crystal  space group  case  functional  result
monoclinic Zn2CdSSe2  Cm, no. 8  -0.5% uniaxial strain parallel to [100]  Stillinger-Weber (force field)  volume 23.3 Å³ per atom
KCuTiN2  P-4m2  on the lattice of RbCuTiN2  RPBE  calculated band gap 1.00 eV
orthorhombic NbTaAsP  Imm2, no. 44  -  r²SCAN  volume 16.6 Å³ per atom
BaSr2P2O8  R-3m  +1.5% biaxial strain in the (0001) plane  HSE06@PBE  calculated smallest direct gap 7.082 eV
trigonal Cd2STe  P3m1, no. 156  P3m1 chemical order, 38% hetero-pairs  r²SCAN  density 5.299 g/cm³; mean distance to the nearest neighbour 2.634 Å; lattice constant a 4.397 Å; lattice constant c 28.78 Å
MnHg2Te3  Cm  -  LDA  shortest distance from Mn to its first shell of neighbours 2.610 Å; longest distance from Mn to its first shell of neighbours 2.663 Å
orthorhombic Ti3NbSi8  Pmm2, no. 25  +2% uniaxial strain parallel to [100]  GGA-PBEsol  lattice constant a 3.590 Å; lattice constant b 3.549 Å; lattice constant c 13.38 Å; density 4.493 g/cm³; mean distance to the nearest neighbour 2.506 Å; shortest distance from Si to its first shell of neighbours 2.398 Å
MgCd2PAs  P3m1  +1.2% uniaxial strain along [11-20]  GGA-PBEsol  lattice constant a 4.211 Å; lattice constant c 6.784 Å; density 5.609 g/cm³; mean distance to the nearest neighbour 2.680 Å; shortest distance from Cd to its first shell of neighbours 2.625 Å; longest distance from Cd to its first shell of neighbours 3.047 Å